- clean Ru(0001) surface, dicarbonyl(methylcyclopentadienyl)(nitrosyl)molybdenum adsorbed, 1.01 nm² supercell: r2SCAN+rVV10 shortest distance from the molecule's C to the surface's Ru 2.05 Å, shortest distance from the molecule's N to the surface's Ru 2.01 Å, shortest distance from the molecule's Mo to the surface's Ru 2.82 Å, largest relative Mo–N bond length change (elongation) in the adsorbed molecule 16 %, net charge of the adsorbed molecule by Bader charge analysis -1.49 e